Simulation summary

r²SCAN run on Ni-Rh compound NiRh4 (space group Immm) finished: free-carrier plasma frequency = 6.36 eV, √⟨v_F²⟩ = 3.88 ×10⁵ m/s, bulk resistivity × electron mean free path = 5.33 ×10⁻¹⁶ Ω m², lowest Drude plasma frequency = 5.71 eV, maximum plasma frequency = 7.14 eV, resistivity × MFP along the best axis = 4.34 ×10⁻¹⁶ Ω m²